DFT results

Q: What does HSE06@PBE give for orthorhombic Mg3Se2S(010) surface [Cmc21] (film 3.6 angstroms in thickness)?
A: The electron affinity is 2.7 eV.

Q: What does AM05 give for the (100) surface of In5N4As [Imm2] (7.3 Å film) (remark: doubtful: it includes the strain energy of another functional's geometry)?
A: The surface energy is 0.9 J/m².